Simulation summary

formula & symmetry & method & cell volume per atom [Å3/atom] \\
\hline
Cu3O4Si & No. 5 & HSE06 & 11 \\